First-principles data

[binary-encounter-Bethe (BEB) theory on G0W0 levels//ωB97X-D3(BJ)] gaseous MoMeF2, name: difluoro(methyl)molybdenum (remark: not checked against measurements): k_ion (Maxwellian electrons, kBT = 2 eV) = 2.8e-16 m³/s, k_ion (Maxwellian electrons, kBT = 3 eV) = 2.1e-15 m³/s, k_ion (Maxwellian electrons, kBT = 5 eV) = 1.3e-14 m³/s, k_ion (Maxwellian electrons, kBT = 10 eV) = 6.9e-14 m³/s